First-principles data

BaSrSi (F-43m), (110) surface, 5.5 Å film
functional: MS-B86bl
remark: doubtful: it includes the strain energy of another functional's geometry
surface energy σ: 0.42 J/m²

Cd₄MgSe₅ (Cm, monoclinic), (010) face, 6.4 Å film
functional: r2SCAN+D4
remark: doubtful: it includes the strain energy of another functional's geometry
surface energy σ: 0.50 J/m²